Calculated properties

When the (010) Pt5NiGe4 surface in Amm2 (3.5-Å-thick slab) is calculated with MACE-MPA-0 (machine-learned potential), the specific surface energy is 0.75 J/m².
When the (001) surface of LaIn3Bi2 in C2/c (13.8 Å film) is calculated with HSE06 (remark: doubtful: it includes the strain energy of another functional's geometry), the specific surface energy is 0.30 J/m².
We ran PET-OMAD-S (machine-learned potential) on the (110) ZrTaIr2 surface in P4/mmm (8.4-Å-thick slab) and found that its specific surface energy is 2.40 J/m².
When the (110) MgZn2O3 surface in C222_1 (12.9-Å-thick slab) is calculated with PBEsol, the specific surface energy is 1.78 J/m².
We ran PET-MAD-S 1.6 (machine-learned potential) on the (11-20) Ru3PtAl4 surface in R-3m (8.4-Å-thick slab) and found that its specific surface energy is 2.41 J/m².
We ran HISS on the (11-20) ordered In0.5Ga0.5F3 surface in R-3 (5.2-Å-thick slab) (remark: doubtful: it includes the strain energy of another functional's geometry) and found that its specific surface energy is 0.77 J/m².
We ran MACE-MPA-0 (machine-learned potential) on the (11-20) surface of Ca2H3Br in P-3m1 (11.6 Å film) and found that its specific surface energy is 0.51 J/m².
We ran PBEsol on the (100) Z-phase TaCrN surface (12.0-Å-thick slab) and found that its specific surface energy is 3.61 J/m².